DFT results

| Formula | Case | Functional | Remark | Thermochemical threshold Eth(0 K) [eV] |
|---|---|---|---|---|
| gas-phase dissociative electron attachment e⁻ + AlMe3(py) → AlMe2(py)⁻ + CH3 | py: pyridine | ωB97M-V//ωB97X-D3(BJ) | not checked against measurements; a ground state's spin is unsure; spin-contaminated | 2.91 |
| electron-induced loss of a singly charged hydrogen cation from gas-phase N2H4 leaving neutral N2H3 and 2 free electrons | parent molecule: hydrazine | PBE0-D3(BJ)//ωB97X-D3(BJ) | - | 16.91 |
| gas-phase dissociative electron attachment e⁻ + AlCl2(NEtMe) → AlCl(NEtMe) + Cl⁻ | - | B2GP-PLYP-D3(BJ)//ωB97X-D3(BJ) | not checked against measurements | 1.55 |
| gas-phase dissociative electron attachment e⁻ + In(C5Me5)Me2 → InMe2⁻ + C5Me5 | - | B2GP-PLYP-D3(BJ)//ωB97X-D3(BJ) | not checked against measurements | 1.24 |
| dissociative electron attachment to gas-phase CH2CHO yielding CHCHO⁻ + H | parent molecule: vinoxy radical | CCSD(T)//ωB97X-D3(BJ) | not checked against measurements | 2.92 |
| the gas-phase ion-pair formation e⁻ + tBuOH → tBu⁺ + OH⁻ + e⁻ | parent molecule: tert-butanol | PBE0-D3(BJ)//ωB97X-D3(BJ) | not checked against measurements | 8.99 |
| reaction MoCl3Br(g) + e⁻ → MoCl2Br⁺(g) + Cl⁻(g) + e⁻ | - | r²SCAN-D4//ωB97X-D3(BJ) | not checked against measurements | 8.76 |
| the gas-phase dissociative ionization e⁻ + RuF2Cl2 → RuF2Cl⁺ + Cl + 2 e⁻ | - | CCSD(T)//ωB97X-D3(BJ) | not checked against measurements; some of this molecule's thresholds have a large triples correction; a ground state's spin is unsure | 12.38 |
| the gas-phase dissociative electron attachment e⁻ + ZrF4(C2H4) → ZrF4⁻ + C2H4 | - | r²SCAN-D4//ωB97X-D3(BJ) | not checked against measurements | -0.25 |
| gas-phase ion-pair formation e⁻ + TiCpF3 → TiCpF2⁺ + F⁻ + e⁻ | - | B2GP-PLYP-D3(BJ)//ωB97X-D3(BJ) | not checked against measurements | 9.65 |
| gas-phase electron-impact dissociative ionization P(NCO)3 + e⁻ → NCO⁺ + P(NCO)2 + 2e⁻ | - | r²SCAN-D4//ωB97X-D3(BJ) | not checked against measurements | 15.19 |
| dissociative electron attachment to gas-phase AlF(NH2) forming NH2⁻ and AlF | - | CCSD(T)//ωB97X-D3(BJ) | not checked against measurements | 1.61 |
| gas-phase dissociative ionization e⁻ + GeF4(OMe2) → GeF3(OMe2)⁺ + F + 2 e⁻ | - | B2GP-PLYP-D3(BJ)//ωB97X-D3(BJ) | not checked against measurements | 12.15 |
| the gas-phase ion-pair formation e⁻ + InCl3(OMe2) → InCl2(OMe2)⁺ + Cl⁻ + e⁻ | - | PBE0-D3(BJ)//ωB97X-D3(BJ) | not checked against measurements | 7.31 |
| reaction SnOCl(g) + e⁻ → SnO⁺(g) + Cl⁻(g) + e⁻ | - | r²SCAN-D4//ωB97X-D3(BJ) | not checked against measurements | 8.11 |
| MoF4 + S⁻ channel of DEA to gaseous MoSF4 | - | ωB97M-V//ωB97X-D3(BJ) | not checked against measurements; unsure, as CCSD(T) disagrees | 1.30 |
| gas-phase dissociative electron attachment e⁻ + Zr(NMe2)2 → Zr(NMe2) + NMe2⁻ | - | B2GP-PLYP-D3(BJ)//ωB97X-D3(BJ) | not checked against measurements; a ground state's spin is unsure | 3.40 |
| the gas-phase dissociative electron attachment e⁻ + GaMe3(CO) → GaMe2(CO) + CH3⁻ | - | CCSD(T)//ωB97X-D3(BJ) | not checked against measurements | 3.04 |
| InHI + I⁻ channel of DEA to gaseous InHI2 | - | r²SCAN-D4//ωB97X-D3(BJ) | not checked against measurements | -0.26 |
| the gas-phase ion-pair formation e⁻ + HfO(OH)2 → HfO(OH)⁺ + OH⁻ + e⁻ | - | B2GP-PLYP-D3(BJ)//ωB97X-D3(BJ) | not checked against measurements | 10.65 |
| electron-induced loss of a singly charged bromine cation from gas-phase NCl2Br leaving neutral NCl2 and 2 free electrons | - | ωB97M-V//ωB97X-D3(BJ) | not checked against measurements | 12.67 |
| the gas-phase dissociative electron attachment e⁻ + ZnEt(nBu) → Zn(nBu) + C2H5⁻ | - | r²SCAN-D4//ωB97X-D3(BJ) | not checked against measurements | 3.04 |
| gas-phase dissociative ionization e⁻ + BMe2(PH3) → BMe2⁺ + PH3 + 2 e⁻ | - | PBE0-D3(BJ)//ωB97X-D3(BJ) | not checked against measurements | 7.14 |
| gas-phase electron-impact dissociative ionization e + GeClI → GeCl⁺ + I + 2e | - | ωB97M-V//ωB97X-D3(BJ) | not checked against measurements | 9.96 |